Computed values

When the gas-phase reaction GeCl3(Me-amd) → GeCl2(Me-amd) + Cl (Me-amd: N,N'-dimethylacetamidinato) is calculated with PBE0-D3(BJ), the d_reactant(Ge-Cl), leaving ligand is 2.199 angstrom, the total Mayer-Wiberg bond order to the leaving ligand is 0.75, the relaxed stretching force constant of the bond being broken is 186 N/m, the Bader fragment charge of the leaving ligand before dissociation is -0.59 e and the bond snapping energy (electronic, unrelaxed fragments) is 393 kJ mol⁻¹.
When the gas-phase reaction GeCl3 → GeCl2 + Cl is calculated with PBE0-D3(BJ), the d_reactant(Ge-Cl), leaving ligand is 2.149 angstrom, the total Mayer-Wiberg bond order to the leaving ligand is 0.96, the relaxed stretching force constant of the bond being broken is 230 N/m, the Bader fragment charge of the leaving ligand before dissociation is -0.50 e and the bond snapping energy (electronic, unrelaxed fragments) is 211 kJ mol⁻¹.
When the gas-phase reaction GeCl3(NEt2) → GeCl2(NEt2) + Cl is calculated with PBE0-D3(BJ), the d_reactant(Ge-Cl), leaving ligand is 2.147 angstrom, the total Mayer-Wiberg bond order to the leaving ligand is 0.83, the relaxed stretching force constant of the bond being broken is 234 N/m, the Bader fragment charge of the leaving ligand before dissociation is -0.55 e and the bond snapping energy (electronic, unrelaxed fragments) is 378 kJ mol⁻¹.
We ran PBE0-D3(BJ) on the gas-phase reaction GeMe2Cl2 → GeMe2Cl + Cl and found that its d_reactant(Ge-Cl), leaving ligand is 2.157 angstrom, its total Mayer-Wiberg bond order to the leaving ligand is 0.86, its relaxed stretching force constant of the bond being broken is 234 N/m, its Bader fragment charge of the leaving ligand before dissociation is -0.58 e and its bond snapping energy (electronic, unrelaxed fragments) is 424 kJ mol⁻¹.
When the gas-phase reaction GeCl3(OMe) → GeCl2(OMe) + Cl is calculated with PBE0-D3(BJ), the d_reactant(Ge-Cl), leaving ligand is 2.124 angstrom, the total Mayer-Wiberg bond order to the leaving ligand is 0.87, the relaxed stretching force constant of the bond being broken is 262 N/m, the Bader fragment charge of the leaving ligand before dissociation is -0.52 e and the bond snapping energy (electronic, unrelaxed fragments) is 384 kJ mol⁻¹.